Relaxed structures from a DFT study of the gas-phase ligand exchange Ti(CH3)3I + Al(CH3)3 → Ti(CH3)4 + Al(CH3)2I

They can include metastable forms and fragments. Learned potentials proposed many of the starting structures.

The products' complex (1 Al, 6 C, 18 H, 1 I and 1 Ti atoms, singlet), relaxed in ωB97X-D3(BJ):
27
pbc="F F F"
Ti 0.282 0.483 0.86
C 1.887 1.137 1.966
H 2.803 0.541 1.824
H 2.089 2.19 1.709
H 1.585 1.079 3.026
C -1.134 1.668 1.79
H -0.634 2.606 2.085
H -2.007 1.914 1.168
H -1.466 1.142 2.703
C 0.136 -1.377 1.76
H -0.384 -1.232 2.723
H 1.15 -1.756 1.965
H -0.414 -2.118 1.16
I 0.279 2.366 -1.278
Al -0.317 -0.143 -1.776
C 1.404 -0.813 -0.923
H 1.968 -0.604 -1.851
H 2.095 -0.451 -0.143
H 1.346 -1.907 -0.804
C -0.443 -0.581 -3.666
H -1.341 -0.135 -4.123
H -0.505 -1.672 -3.821
H 0.431 -0.215 -4.23
C -1.916 -0.454 -0.648
H -2.174 -1.513 -0.834
H -2.002 -0.324 0.441
H -2.718 0.167 -1.084
